| Formula | Symmetry | Case | Method | Remark | Result |
|---|---|---|---|---|---|
| SrGa₄O₇ | #15 | positive charge carriers (holes) | HSE06 + spin-orbit coupling | - | maximum power factor divided by relaxation time at room temperature 11 ×10¹⁰ W/(m K² s); maximum power factor divided by relaxation time at 600 K 15 ×10¹⁰ W/(m K² s); maximum power factor divided by relaxation time at 900 K 16 ×10¹⁰ W/(m K² s) |
| Ag3Bi3TiS8 | R-3m | - | r²SCAN + spin-orbit coupling | The undoped crystal's own electrons and holes change the coefficient by 10 μV/K or more up to 10¹⁸ per cm³ at 600 K and up to 10¹⁹ at 900 K, and the second set's often at heavier doping and lower temperature too. Those values hang on the gap, and on giving electrons and holes the same relaxation time. r2SCAN usually makes a gap too narrow. HSE06 gives these bands a gap of 0.89 eV | relaxation-time-normalized electrical conductivity of the undoped crystal at room temperature 0.00025 ×10¹⁸ per Ω m s; relaxation-time-normalized electrical conductivity of the undoped crystal at 600 K 0.14 ×10¹⁸ per Ω m s; relaxation-time-normalized electrical conductivity of the undoped crystal at 900 K 1.3 ×10¹⁸ per Ω m s |
| ordered MoTe₁.₅Se₀.₅ | #156 | - | r²SCAN+rVV10 | - | one-dimensional rms displacement of Mo atoms at 0 K 0.033 angstrom; one-dimensional rms displacement of Te atoms at 0 K 0.034 angstrom; one-dimensional rms displacement of Se atoms at 0 K 0.038 angstrom |
| Zn₂MnSe₃ | #9 | - | r²SCAN and PBEsol+U | signs depend on the cell's orientation | piezoelectric strain constant d11 -0.6 pC/N; piezoelectric strain constant d12 0.6 pC/N; piezoelectric strain constant d13 -0.1 pC/N; piezoelectric strain constant d15 -0.2 pC/N; piezoelectric strain constant d24 0.2 pC/N; piezoelectric strain constant d26 1.1 pC/N |
| CdAs2 | P41212 | at 600 K | r²SCAN+rVV10 | - | lattice contribution to the thermal conductivity along a within one grain of size 100 nm 1.1 W/mK; κ_L along b in a single 100 nm grain 1.1 W/mK; c-axis κ_ph within one 100 nm crystallite 1.0 W/mK |
| MnPtSe4 | C2/m | at 300 K | r²SCAN+rVV10 | - | third-order force as a percentage of the second-order force for classical thermal displacements 17; 100 × τ_4ph⁻¹/τ_total⁻¹ for heat-carrying modes 5; off-diagonal contribution to lattice thermal conductivity in percent 0.00 |
| triple perovskite Ba₃CoNb₂O₉ | - | calculated at 300 K | r²SCAN+U | - | phonon thermal conductivity along the a axis 5.0 W/mK; lattice thermal conductivity along [010] 5.0 W/mK; c-axis phonon thermal conductivity k_ph 4.2 W/mK |
| 4H-Ge | - | n-type conduction | r²SCAN + spin-orbit coupling | The undoped crystal's own electrons and holes change the coefficient by 10 μV/K or more up to 10¹⁹ per cm³ at 600 K and up to 10¹⁹ at 900 K, and the second set's often at heavier doping and lower temperature too. Those values hang on the gap, and on giving electrons and holes the same relaxation time. r2SCAN usually makes a gap too narrow. HSE06 gives these bands a gap of 0.53 eV | maximum power factor divided by relaxation time at room temperature 24 ×10¹⁰ W/(m K² s); maximum power factor divided by relaxation time at 600 K 72 ×10¹⁰ W/(m K² s); maximum power factor divided by relaxation time at 900 K 130 ×10¹⁰ W/(m K² s) |